Simulation summary

Calculations on SiH4 adsorbed at the bare (001) face of β-Mo2N (coverage 0.69 per nm², intact) with vdW-DF2 (remark: the surface is metastable, as it has a lower form; at best metastable, as a reacted form is lower in r2SCAN+rVV10) yield a shortest bond from adsorbate Si to surface N of 1.76 Å.

Calculations on SiH3(NMe2) adsorbed on bare TiN(100) (coverage 0.86 per nm², intact) with rev-vdW-DF2 yield a shortest bond from adsorbate Si to surface N of 1.76 Å.

Calculations on Si2Cl6 adsorbed on Si(100)-(2×1), with one NH2 and one H on each dimer, and every NH2 on the same side of the row (coverage 0.85 per nm², intact) with r²SCAN+rVV10 yield a shortest bond from adsorbate Si to surface N of 1.95 Å, a largest change in Si-Cl bond length on adsorption of 0.095 Å and a largest change in Si-Si bond length on adsorption of 0.037 Å.